Simulation summary

magnesium aluminate spinel, As<sub>O</sub>
functional: DFT-r2SCAN
distance between As and its nearest neighbor Al in the -1 charge state: 2.27 Å
distance of the As atom from the lattice site, charge -1: 0.45 Å

InAl7N8 [Cm], As on N's site, an ordered alloy, on the 2a site with 4 Al neighbours at a mean 1.94 Å
functional: DFT-HSE06
distance between As and its nearest neighbor Al in the 0 charge state: 2.29 Å
distance of the As atom from the lattice site, charge 0: 0.10 Å

alpha-Al2O3 [R-3c], As on O's site
functional: DFT-HSE06
distance between As and its nearest neighbor Al in the 0 charge state: 2.14 Å
distance of the As atom from the lattice site, charge 0: 0.21 Å
distance between As and its nearest neighbor Al in the -1 charge state: 2.12 Å
distance of the As atom from the lattice site, charge -1: 0.16 Å

YAG (YAG), As<sub>i</sub>
functional: DFT-r2SCAN
remark: the guest may have taken a host atom's site; this charge state isn't settled
distance between As and its nearest neighbor Al in the -3 charge state: 2.27 Å

B3 aluminum antimonide, As<sub>i</sub>
functional: r2SCAN+rVV10
distance between As and its nearest neighbor Al in the 0 charge state: 2.39 Å
distance between As and its nearest neighbor Al in the -1 charge state: 2.34 Å